According to r2SCAN+rVV10, the etch step (*Si)GeBr3 + Br(g) → *Si• + GeBr4(g) (Br• breaking the last Ge-Si back bond, from the Ge side) on Si(111) with one H bonded to every outermost Si atom (1.15 nm² surface cell) (remark: this method missed its lab check on barriers; a barrierless path may exist; semilocal DFT tends to lower or remove radicals' barriers; the saddle covers only a later part of the step) has a barrier height measured from the adsorbed state of 0.26 eV and an overall activation energy with desorption included, taken as the largest climb from any state to a later one of 0.37 eV.
According to ωB97M-V/SMD//B3LYP-D4, the second intermediate in the aqueous cleavage of the Si-O bond of Si(C2H5)(OH)2-OSiH3 (a cluster model of a low-k film or a silane's monolayer) by HF with H3O⁺ (3 further explicit waters, etchant at 1 mol/L, its parts already together, associative path; at this point: adduct) has a Si-O Wiberg bond order (bond to the leaving group) of 0.36, an intrinsic atomic orbital partial charge on the central silicon atom of 1.84 e, an IAO charge on the leaving O of -0.86 e and a Si-F Wiberg bond order (new bond) of 0.53.
At the DD-PBE0 level, V_O in low-density a-InGaZnO$_{4}$ (4.75 g/cm³) (structure 8, 168 atoms per cell) (remark: a learned potential made the glass; not checked against measurements; corrected for the glass's own relaxation; a lower path may be missing) shows a long-range migration barrier from the lowest-energy site, charge state +2 of 1.59 eV.
According to r2SCAN+rVV10//rev-vdW-DF2, NO adsorbed on Ru(0001) (surface cell area 1.02 nm²) (remark: lies above a mixture of thinner and denser layers in rev-vdW-DF2) has an adsorption energy per adsorbate averaged over the adlayer, 5.9 per square nanometre, negative if bound of -2.69 eV.